At the HSE06 on r2SCAN geometries level, an O atom (bonded to 2 In, 1 Ga and 1 Zn; 3.41 Å from the defect) at an O vacancy holding one H (charge -1; as H on metal; the missing O was bonded to 1 Ga and 3 Zn; nearest metals Zn at 2.0 Å, Ga at 2.0 Å, In at 2.1 Å, Zn at 2.8 Å and Ga at 2.9 Å) in melt-quenched amorphous InGaZnO$_{4}$ (quench rate 3 K/ps) (remark: such values missed their lab check; a learned potential made the glass; metals trap two of the electrons, and in HSE06 such forms are almost never as stable as charge +1) shows a quadrupole coupling C_Q of ¹⁷O of 2.04 MHz.